DFT results

AlClF2 adsorbed on the (10-11) facet of Ni2Al3 with Al as the terminating layer by detailed balance with unit sticking on RPBE//rev-vdW-DF2 (remark: the same calculation in rev-vdW-DF2 missed its lab check on binding energies) -> desorption rate constant at 200 °C, log10(k/s⁻¹) -3.5, desorption rate constant at 300 °C, log10(k/s⁻¹) 0.0, desorption rate constant at 400 °C, log10(k/s⁻¹) 2.5
amorphous Ga-Zn-O with Ga:Zn = 5:1, O atom (bonded to 3 Ga; 3.98 Å from the defect) at an O vacancy (charge 0; the missing O was bonded to 3 Ga; nearest metals Ga at 1.6 Å, Ga at 1.7 Å, Ga at 2.3 Å, Ga at 3.2 Å and Ga at 3.3 Å) by LAK on r²SCAN geometries (remark: such values missed their lab check; a learned potential made the glass; includes a lasting rearrangement of the glass) -> ¹⁷O C_Q 3.63 MHz
amorphous In-Zn-O with In:Zn = 5:1, O atom (bonded to 4 In; 3.84 Å from the defect) at an O vacancy with one H 4.1 Å away (charge +1; as H on metal; the missing O was bonded to 4 In; the metals nearest to the vacant site are In at 2.2 Å, In at 2.3 Å, In at 2.5 Å, In at 2.7 Å and Zn at 2.9 Å) by HSE06 on r²SCAN geometries (remark: such values missed their lab check; a learned potential made the glass) -> ¹⁷O C_Q 2.42 MHz
Co (space group P63/mmc), step along [1-210] (that of faces tilted towards (10-10)) on the (10-11) surface, unreconstructed, terrace ending in a close pair of planes, one layer high, from the vicinal (30-32) surface with terraces 12.5 Å wide, second lowest-energy edge termination in PBEsol, whose least coordinated atom is Co with 6 neighbours, for the Co atom with 6 neighbours within 2.92 Å by DFT-PBEsol -> displacement u⊥ from the bulk lattice site (normal to the vicinal plane, positive outwards) -0.12 Å, average bond length change relative to bulk -2.7 %, occupied d-band center relative to the Fermi level -2.02 eV, on-site magnetic moment m 1.87 μ_B
amorphous In-Ga-Zn oxide (In:Ga:Zn = 3:1:1), H atom (neighbours Zn at 1.74 Å (which has 3 O), In at 1.93 Å (5 O); nearest O at 2.46 and 2.49 Å) at an O vacancy holding one H (charge 0; as H on metal; the missing O was bonded to 2 In and 1 Zn; nearest metals In at 1.9 Å, Zn at 2.0 Å, In at 2.5 Å, Ga at 3.3 Å and In at 3.5 Å) by DFT-r2SCAN (remark: a learned potential made the glass; it may ionize in a larger cell; this form is never the stable one in HSE06) -> local s spin magnetization inside the PAW sphere 0.021 electrons
amorphous In-Ga-O with In:Ga = 1:1, O atom (neighbours Ga at 1.89 Å (which has 4 O), Ga at 1.93 Å (4 O), Ga at 1.94 Å (4 O); 2.34 Å from the defect) at an O vacancy (charge 0; the missing O was bonded to 2 In and 2 Ga; nearest metals In at 2.0 Å, Ga at 2.0 Å, Ga at 2.4 Å, In at 2.9 Å and In at 3.4 Å) by DFT-r2SCAN (remark: such values missed their lab check; a learned potential made the glass) -> ¹⁷O C_Q 6.68 MHz, asymmetry parameter η of the electric field gradient tensor 0.28
Si(110) slab with H atoms on the remaining surface sites, band of the Ge-Si stretch of SiH2 bonded to C and Ge (one mode per cell) at the reacting site after the step SiH3CH3(g) → SiH2CH3* + H* (at two bonded surface atoms (bare Ge and bare Ge)), 1.3 nm² cell by rev-vdW-DF2 (remark: the product may have lower forms) -> average length of the stretching bonds 2.408 Å
bare (110)-oriented copper surface, ordered monolayer of the amine C6H7N (R-NH2 → RNH2*, R = phenyl), 4.46 molecules per nm², 2 per cell by rev-vdW-DF2 -> average number of bonds formed with the substrate 1 per molecule, average length of the bonds between the molecule's nitrogen and surface copper 2.17 Å
In interstitial near the amorphous HfO2/amorphous In3GaZn2O8 interface, 0.7 Å into the amorphous In3GaZn2O8 from interface 1, bonded to 5 O at charge +3, bonded to 1 Hf + 3 O + 1 Zn at charge +1 by DFT-HSE06 (remark: one site in one model) -> net magnetic moment (spin only) in charge state +1 0.00 μ_B, shortest bond length of the In atom, to O, charge state +1 2.108 Å, IAO partial charge on In (charge state +1) 0.47 e
initially bare GaN(10-10), after replacing 4.1 N per nm² by 3 Br each, 0.99 nm² cell by rev-vdW-DF2//r²SCAN+rVV10 (remark: a rebuilt layer, which a real surface needn't reach) -> vacuum-level shift ΔE_vac from the unmodified surface, with the slab-interior potential as reference 1.00 eV
amorphous In-Ga-O with In:Ga = 3:1, In atom (neighbours O at 2.09, 2.14, 2.20, 2.28 and 2.51 Å; H at 1.86 Å; nearest metal In at 3.06 Å; 1.86 Å from the defect) at an O vacancy holding one H (charge +1; as H on metal; the missing O was bonded to 3 In and 1 Ga; nearest metals In at 2.0 Å, In at 2.4 Å, Ga at 2.5 Å, In at 2.6 Å and In at 2.8 Å) by DFT-r2SCAN (remark: not checked against measurements; a learned potential made the glass; includes a lasting rearrangement of the glass; without the cell's charged background, about 0.2 eV higher per unit of positive charge; with the core hole its sign may differ) -> In 1s BE shift (initial state only) vs. mean In BE of the defect-free film 0.22 eV, initial-state contribution to the In 1s binding energy shift, referenced to the same atom with no defect present 0.35 eV
low-cristobalite SiO2(101) with 4.9 F per nm², etch step (*O)SiF3 + Cl(g) → *O• + SiClF3(g) (Cl• breaking the last Si-O back bond, from the Si side; once the site has reacted with 2 HF), 1.63 nm² cell by r²SCAN+rVV10 (remark: not checked against measurements; without the halogen atom's spin-orbit coupling) -> adsorption energy E_ads prior to reaction, with negative values for exothermic adsorption -0.35 eV, reaction energy from the separated reactants to the separated products 1.24 eV, energy of reaction from the isolated reactants to the adsorbed products, without desorption 0.81 eV
a Ga dangling bond (backed by three N) near the interface of HfO2 on GaN(0001), 0.7 Å into the GaN from interface 1, the Ga face, (0001), of GaN against HfO2, total charge 0, reaction: Ga-H → bare Ga + H on a nearby anion by HSE06 + transition-state theory with a kT/h prefactor (remark: one path at one site in one model; not checked against measurements) -> log10 of the forward rate constant (s⁻¹) from the ZPE-corrected barrier at 125 °C -14.0, log10 of the forward rate constant (s⁻¹) from the ZPE-corrected barrier at 400 °C -2.8
O vacancy near the interface of HfO2/SiO2 on Si(110), 0.9 Å into the amorphous HfO2 from interface 2, the first interface of SiO2 with HfO2, total charge +1, reaction: H in the O vacancy → the vacancy + H on a nearby anion by HSE06 + transition-state theory with a kT/h prefactor (remark: one path at one site in one model; the products have a lower arrangement; not checked against measurements) -> log10(k_rev/s⁻¹) with zero-point energy correction at 125 °C -2.4, log10(k_rev/s⁻¹) with zero-point energy correction at 400 °C 4.1
aqueous [Ga(C3H4N2)2(OH)(H2O)3]²⁺, octahedral, singlet, ligand bound by 2 ring N, protonated at ring N ×2; ligand, in any protonation state: imidazole by ωB97M-V/SMD//B3LYP-D4 with no outer waters -> HOMO energy -9.466 eV, lowest virtual orbital energy εL (possibly a diffuse state) 0.455 eV, solvation free energy (continuum model) -775.8 kJ/mol, dipole moment relative to the centre of mass 4.52 D
interstitial C near the interface of amorphous Al2O3 on amorphous InGaZn4O7, 2.0 Å into the amorphous Al2O3 from interface 2, bonded to 1 Al + 2 O at charge +2, bonded to 2 Al + 1 O at charge 0, Fermi level at the VBM of amorphous InGaZn4O7, against graphite by HISS (remark: one site in one model; includes a wider rearrangement of the stack; not converged with the cell's size; not checked against measurements) -> formation energy of the +2 charge state -2.48 eV
one Re atom on a substrate-free 1T-ZrS2 single layer with an isolated S vacancy in the upper atomic plane of S, where it lands from below by r²SCAN+rVV10 -> net Bader charge of Re 0.11 e, nearest-neighbour Re–S distance 2.29 Å, nearest-neighbour Re–Zr distance 2.81 Å
HfSiO4 (space group I41/amd), B on Si's site next to N on O's site, charge +3, spin 1/2, about C1 symmetry, nucleus: B with 4 O at 1.41 to 1.62 Å, part of the defect, 2.82 Å from the atom with the most spin by PBEsol on HSE06 geometries -> isotropic hyperfine parameter a for ¹¹B 0.41 MHz, b(¹¹B) (A∥ = a + 2b) 0.92 MHz, ¹¹B quadrupolar coupling constant CQ -1.84 MHz, atomic spin population (Voronoi partitioning) 0.000 electrons
monoclinic HfO2 (space group P21/c), La_{Hf}-In_{Hf} associate, charge -1, spin 1/2, about C1 symmetry, nucleus: Hf with 7 O at 2.03 to 2.31 Å, 2.16 Å from the atom with the most spin by DD-PBE0 on HSE06 geometries (remark: this charge is never the stable one) -> atomic spin population (Voronoi partitioning) 0.002 electrons
(CH3)2NNH2* → CH3N(CH2)NH2* + H* on Mo(110) precovered with 10.7 O/nm², 1.12 nm² cell by r²SCAN+rVV10//rev-vdW-DF2 (remark: the same calculation in rev-vdW-DF2 missed its lab check on clean surfaces' barriers; the layer has a lower arrangement that the search missed; the barrier may be too high, as the path starts above the reactants' lowest state; the layer rearranges into a higher form than its reference, and a lower one may exist; any barrier to entering the layer is left out) -> ETS − E(gas-phase reactant) -0.51 eV
RuAl (space group Pm-3m), Cu-N pair (Cu on Ru's site and interstitial N), CsCl type structure, 108-site supercell, 4.69 Å apart, sharing 1 host neighbour, N beside 2 Al and 4 Ru by RPBE on rescaled r²SCAN geometries (remark: not checked against measurements) -> binding energy (positive for attraction) -0.062 eV
non-crystalline Ru65W35, melt-quenched by r²SCAN on PBEsol geometries (remark: a learned potential made the glass) -> N(EF) 0.80 states/(eV atom)
first transition structure for scission of the Ti-O bond of Ti(OH)2F-OTi(OH)3, a molecular model of TiO2, by the F⁻ ion in water, 3 further explicit waters, etchant at 1 mol/L, a path on which the metal first binds the new group; at this point: Ti-F forms by B3LYP-D4/C-PCM -> unsigned wavenumber of the imaginary mode 125 cm-1
amorphous In-Zn-O with In:Zn = 1:5, O atom (bonded to 1 In and 3 Zn; 3.82 Å from the defect) at an O vacancy (charge +2; the missing O was bonded to 4 Zn; nearest metals Zn at 1.9 Å, Zn at 2.0 Å, Zn at 2.1 Å, Zn at 2.9 Å and Zn at 3.3 Å) by DFT-r2SCAN (remark: not checked against measurements; a learned potential made the glass; without the cell's charged background, about 0.2 eV higher per unit of positive charge; with the core hole its sign may differ) -> O 1s BE shift (initial state only) vs. mean O BE of the defect-free film -0.33 eV, initial-state contribution to the O 1s binding energy shift, referenced to the same atom with no defect present -0.09 eV